r²SCAN-D4//ωB97X-D3(BJ) run on gas-phase dissociation ZrEtCl3 → ZrEtCl2 + Cl (remark: not checked against measurements) finished: bond dissociation energy D_0 = 5.08 eV
r²SCAN-D4//ωB97X-D3(BJ) run on the gas-phase dissociation SnMeCl2 → SnMeCl + Cl (remark: not checked against measurements) finished: bond dissociation energy D_0 = 2.71 eV
ωB97M-V//ωB97X-D3(BJ) run on gas-phase dissociation n-C3F7OCF=CF2 → CF2OCFCF2 + C2F5, parent molecule: perfluoro(propyl vinyl ether) (remark: not checked against measurements) finished: bond dissociation energy D_0 = 3.95 eV
CCSD(T)//ωB97X-D3(BJ) run on CuH + Cl channel of gas-phase CuHCl dissociation (remark: not checked against measurements) finished: bond dissociation energy D_0 = 2.39 eV
ωB97M-V//ωB97X-D3(BJ) run on the gas-phase dissociation AlMe2(tBu) → AlMe2 + tBu (remark: not checked against measurements) finished: bond dissociation energy D_0 = 3.04 eV
PBE0-D3(BJ)//ωB97X-D3(BJ) run on VO2 + Cl channel of gas-phase VO2Cl dissociation (remark: not checked against measurements) finished: bond dissociation energy D_0 = 4.17 eV
B2GP-PLYP-D3(BJ)//ωB97X-D3(BJ) run on gas-phase dissociation PGMEA → CH3CHOC(O)CH3 + CH2OMe, parent molecule: 1-methoxy-2-propyl acetate (remark: not checked against measurements) finished: bond dissociation energy D_0 = 3.50 eV
PBE0-D3(BJ)//ωB97X-D3(BJ) run on BBr2 + H channel of gas-phase BHBr2 dissociation (remark: not checked against measurements) finished: bond dissociation energy D_0 = 4.22 eV